First-principles data

compound; case; theory; remark; infrared intensity (per cell, field normal to the surface) [km/mol]
α-cristobalite SiO2(101) slab bearing 4.9 single silanols (≡Si-OH) per square nanometer of surface; "band of the O-H stretch of hydrogen-bonded OH bonded to Si (the lower in wavenumber of 2 such; one mode per cell) at the reacting site after the step O-MoCl4* + H2O → O-MoCl3(OH)* + HCl (earlier: MoCl5 binds at O-H and loses Cl as HCl), 1.6 nm² surface cell"; rev-vdW-DF2; "not checked against measurements; the product may have lower forms"; 84